DFT results

near-interfacial V_O in an amorphous HfO$_{2}$/In$_{3}$GaZn$_{2}$O$_{8}$ bilayer, both layers amorphous, 4.4 Å from interface 1 in a-HfO$_{2}$, coordinated by 3 Hf, E$_{F}$ at the a-In$_{3}$GaZn$_{2}$O$_{8}$ VBM, chemical potential referenced to O$_{2}$ molecules
functional: r2SCAN meta-GGA
remark: one site in one model; the defect moves or rebonds away from this site; not converged with the cell's size; a lower structure may be missing; not checked against measurements
formation energy (q = +2): 0.14 eV